Simulation summary

Q: What does rev-vdW-DF2 on r2SCAN+rVV10 geometries give for one triplet O2 molecule in a-SiO2 (normal density, bond-switching model) (at the limiting constriction of one model cell, a ring with 10 Si and 10 O, centered 2.62 Å from the closest atom of the gas-free glass, tightest contact O–O at 2.64 Å) (remark: the same calculation in r2SCAN+rVV10 missed its lab check on average over such films; the glass is a bond-switching model; the search can miss sites where the gas takes an electron or reacts)?
A: The activation energy of permeability (peak of the lowest-barrier path across the glass, gas-phase reference) is 0.23 eV and the migration barrier from the lowest-energy site to the highest saddle point on the most favorable path through the glass is 0.50 eV.

Task: estimate the DD-PBE0 result for self-trapped holes (a peroxide at charge +2) in amorphous InGaZnO4 (cooled at 3 K/ps) (on atoms within a few Å of an O site at the top of the valence band, originally bonded to Zn at 1.86 Å, In at 2.03 Å, In at 2.10 Å, Fermi level at the conduction band minimum, against the perfect film) (remark: a learned potential made the glass; not checked against measurements, and a related check on crystals missed; a single hole may be bound too weakly; one site in one model).
Answer: formation energy in charge state +1 2.49 eV

Q: What does scalar-relativistic CCSD(T) give for the V + Hg system (two neutral atoms in free space) (lowest electronic state found, unrestricted calculation) (remark: unlike r2SCAN's)?
A: The net number of unpaired electrons at 1.1 Å is 5.

Q: What does LAK + Boltzmann transport with a constant relaxation time give for Nb2CS MAX phase (space group P63/mmc) (structure optimized with r2SCAN) (remark: the same calculation in r2SCAN missed its lab check on Hall coefficients for a constant mean free path; a component's sign depends on the scattering that is assumed; so anisotropic that a polycrystal's value can lie far from the mean)?
A: The ordinary Hall coefficient for B ∥ a and ω_cτ ≪ 1 at 295 K (R_H < 0 for electrons) is -0.059 ×10⁻¹⁰ m³/C, the low-field ordinary Hall coefficient R_H at 295 K for B ∥ c is 1.27 ×10⁻¹⁰ m³/C and the orientation-averaged normal Hall coefficient at 295 K (low field, negative for n-type conduction) is 0.385 ×10⁻¹⁰ m³/C.

Q: What does ωB97M-V//ωB97X-D3(BJ) give for the gas-phase DEA channel (MgBr2)2 + e⁻ → MgBr2⁻ + MgBr2 (remark: not checked against measurements)?
A: The thermochemical onset at 0 K is 0.54 eV.

Task: estimate the r²SCAN result for Cu-for-Zr substitution in amorphous ZrB2 (average over sites) (remark: not checked against measurements; a learned potential made the glass; some hops differ from the host atom's; some hops end in hardly any well; sites were chosen for an easy hop of the host's atom).
Answer: Q − Q_self for the vacancy hop, with Zr as the self-diffusing atom (barrier difference less binding) -0.86 eV

Q: What does HISS give for Rh on Hf's site in monoclinic HfO2 (space group P21/c) (net spin 0 μB at charge -3 and 1 μB at charge -4, in a metastable form at charge -3) (remark: one charge is never the lowest (negative U))?
A: The ΔQ (-3/-4) is 3.69 amu^½ Å and the largest atomic displacement between the -3 and -4 charge states is 0.48 Å.

Q: What does DD-PBE0 on HSE06 geometries give for C(O)–N(O) in corundum (aluminum oxide) (charge 0, spin 1/2, about C1 symmetry, nucleus: O with 3 Al at 1.79 to 1.86 Å, 2.56 Å from the atom with the most spin)?
A: The isotropic ¹⁷O hyperfine constant A_iso is -15.2 MHz, the ¹⁷O axial hyperfine parameter b with A∥ = a + 2b is -6.78 MHz, the ¹⁷O NQCC is 1.97 MHz and the net unpaired spin inside the atomic Voronoi polyhedron is 0.042 electrons.